Simulation summary

Calculations on a neutral interstitial O atom in δ-TiN (N-rich case, periodic cell with 32 atoms) with DFT (PBE) yield a formation energy of 2.38 eV.

Calculations on LuNbO$_{4}$ in P2/c, no. 13 with DFT (PBEsol) yield a lattice constant a of 5.044 Å, a lattice constant b of 5.337 Å, a lattice constant c of 5.228 Å, a density of 7.870 g/cm³, a mean distance to the nearest neighbour of 1.960 Å and a β of the conventional cell of 95.77 °.

With DFT (PBE), we obtain for a (100)-oriented Ti$_{4}$CN surface in Cmmm, no. 65 (t$_{film}$ = 10.6 Å) a mean distance to the nearest neighbour of 2.075 Å, a distance between the film's outermost nuclei of 9.595 Å and a shortest distance between two atoms of 2.025 Å.

Calculations on a neutral Cd vacancy (site 2 of 2) in CdZn$_{3}$O$_{4}$ in Cm, no. 8 (32-atom host supercell, chemical potentials taken from the elemental phases) with r2SCAN meta-GGA (remark: doubtful: it includes the strain energy of another functional's geometry) yield a formation energy of 5.29 eV.

Calculations on a (0001)-oriented rhombohedral Sb surface in R$\bar{3}$m, no. 166 (t$_{film}$ = 11.1 Å) with DFT (PBEsol) yield a surface energy of 0.29 J/m².

With vdW-DF2, we obtain for a two-dimensional (2D) nanosheet of MoReS$_{4}$ in Pmma, no. 51 (1 monolayer) a density of states within about 0.2 eV of the Fermi level of 0.487 states/eV per atom.

With DFT-LDA, we obtain for substitutional Sn on the In site (site 1 of 7) in In$_{7}$GaAs$_{8}$ in Pm, no. 6 (14.3% Sn doping) a lattice constant a of 7.361 Å, a lattice constant b of 4.279 Å, a lattice constant c of 14.09 Å, a mean distance from the doped site to its 4 nearest neighbours of 2.643 Å and a change in volume per atom of 1.778 %.

Calculations on a neutral Sc vacancy in Sc$_{2}$Ge$_{2}$Te$_{5}$ in P$\bar{3}$m1, no. 164 (supercell of 36 atoms) with PW91 (remark: doubtful: the moment doesn't fit the electron count, so bands are partly filled on this k-mesh) yield a net spin moment of the cell of 0.766 μB and a largest spin moment on one atom of 0.174 μB.

Calculations on Al$_{2}$S$_{3}$ in R$\bar{3}$c, no. 167 with HSEsol yield a computed widest gap near the Fermi level of 3.385 eV and a computed gap between filled and empty levels of 3.385 eV. Measurements on Al2S3 (P61) find a band gap of 4.1 eV.

Calculations on a (110)-oriented TiTaSi$_{4}$ surface in F222, no. 22 (t$_{film}$ = 8.3 Å) with r2SCAN meta-GGA yield a surface energy of 2.57 J/m².

Calculations on a (100)-oriented Nb$_{2}$WMo$_{2}$ surface in C2/m, no. 12 (t$_{film}$ = 6.5 Å) with DFT (PBEsol) yield a density of states within about 0.2 eV of the Fermi level of 1.005 states/eV per atom.

With PW91, we obtain for NbCo2Al in P4/mmm a density of states within about 0.2 eV of the Fermi level of 0.744 states/eV per atom and a mean Fermi velocity of 3.798 10⁵ m/s.

With PBE+D3(BJ), we obtain for a two-dimensional (2D) nanosheet of MoSeTe in R3m, no. 160 (4-layer-thick film) a mean distance to the nearest neighbour of 2.598 Å, a height between the outermost atoms of 23.14 Å and a mean spacing of the layers of 6.549 Å.

With DFT (PBEsol), we obtain for a neutral Hf vacancy (3-fold site) in Hf$_{2}$Zr$_{2}$N$_{3}$ in R3m, no. 160 (-0.8% biaxial strain in the (0001) plane of the ordered structure, 28-atom supercell, referenced to the pure elements) (remark: doubtful: it includes the strain energy of another functional's geometry) a formation energy of 3.24 eV.

With PBE+D3, we obtain for the (001) surface of cubic RbBH4 in F-43m (10.4 Å film) an ionization potential of 6.55 eV.

Calculations on a (11$\bar{2}$0)-oriented GaInAsSb surface in P3m1, no. 156 (t$_{film}$ = 6.5 Å) with DFT (PBE) (remark: doubtful: it includes the strain energy of another functional's geometry) yield a surface energy of 0.42 J/m².